At the PBEsol+DMFT level, a (100)-oriented surface of SmRh2Ge2 (I4/mmm, tetragonal) (4.1 Å film) shows a largest lasting moment of a d shell in the paramagnet of 0.041 μB, a largest instantaneous moment of a d shell of 1.164 μB and a mass enhancement of the quasiparticles of 1.046.
At the PBEsol+DMFT level, the neutral point defect F_i in NbMoSeTe3 (P3m1, trigonal) (24-atom cell) shows a largest lasting moment of a d shell in the paramagnet of 0.308 μB and a largest instantaneous moment of a d shell of 1.795 μB.
According to PBEsol+DMFT, Y3MnAlPS6 (P1, triclinic) (far pair) (remark: not the ground state) has a largest lasting moment of a d shell in the paramagnet of 4.062 μB and a largest instantaneous moment of a d shell of 4.174 μB.
At the PBEsol+DMFT level, the (100) surface of Mn2CrGeN (I4/mcm) (5.2 Å film) shows a largest lasting moment of a d shell in the paramagnet of 3.209 μB and a largest instantaneous moment of a d shell of 3.437 μB.
At the PBEsol+DMFT level, Li substituting for Ga in HfMn4Ga (F-43m) (1 in 4) (remark: doubtful: the result may owe much to the strain of another method's geometry) shows a largest lasting moment of a d shell in the paramagnet of 2.157 μB and a largest instantaneous moment of a d shell of 2.849 μB.
According to PBEsol+DMFT, the point defect Pt_Ir in FeIr3 (Pm-3m, cubic) (16.7% Pt) has a largest lasting moment of a d shell in the paramagnet of 1.532 μB and a largest instantaneous moment of a d shell of 2.291 μB.
According to PBEsol+DMFT, the point defect P_S in 2H-NbS2 (25% P) has a largest lasting moment of a d shell in the paramagnet of 0.177 μB and a largest instantaneous moment of a d shell of 1.708 μB.
At the PBEsol+DMFT level, a (001)-oriented surface of CrPd2Au6 (C2/m, monoclinic) (12.1 Å film) (remark: not the ground state) shows a largest lasting moment of a d shell in the paramagnet of 4.433 μB and a largest instantaneous moment of a d shell of 4.502 μB.
According to PBEsol+DMFT, Co4Ga3Ge (P4/mmm, tetragonal) has a largest lasting moment of a d shell in the paramagnet of 0.315 μB, a largest instantaneous moment of a d shell of 1.374 μB and a mass enhancement of the quasiparticles of 1.566.
According to PBEsol+DMFT, V3CoGaSe8 (R3m, rhombohedral) has a largest lasting moment of a d shell in the paramagnet of 0.807 μB and a largest instantaneous moment of a d shell of 1.943 μB.
At the PBEsol+DMFT level, the point defect Mn_Pt in hexagonal PtSn (12.5% Mn) shows a largest lasting moment of a d shell in the paramagnet of 3.343 μB and a largest instantaneous moment of a d shell of 3.523 μB.
According to PBEsol+DMFT, the point defect Hg_Ag in Rb2AgFeF6 (Fm-3m, cubic) (1 in 4) (remark: not the ground state) has a largest lasting moment of a d shell in the paramagnet of 4.827 μB and a largest instantaneous moment of a d shell of 4.844 μB.
According to PBEsol+DMFT, Ga substituting for Ge in CrRuFeGe (R3m) (1 in 8) has a largest lasting moment of a d shell in the paramagnet of 2.204 μB and a largest instantaneous moment of a d shell of 2.736 μB.
At the PBEsol+DMFT level, the neutral point defect V_Ni (next to 10 Ni and 2 Zn) in Ni7Zn (Fm-3m, cubic) (32-atom cell) shows a largest lasting moment of a d shell in the paramagnet of 0.287 μB and a largest instantaneous moment of a d shell of 1.041 μB.
At the PBEsol+DMFT level, a film with its surfaces parallel to the (001) planes of HfTaSi (about 7 Å thick (on the ordered crystal's own axes), with Nb for the outermost Hf) shows a largest lasting moment of a d shell in the paramagnet of 0.151 μB, a largest instantaneous moment of a d shell of 1.763 μB and a mass enhancement of the quasiparticles of 1.113.
According to PBEsol+DMFT, the point defect Cl_O (3-fold site) in MgNi4O8 (R-3m, rhombohedral) (1 in 16) (remark: not the ground state) has a largest lasting moment of a d shell in the paramagnet of 1.825 μB and a largest instantaneous moment of a d shell of 1.877 μB.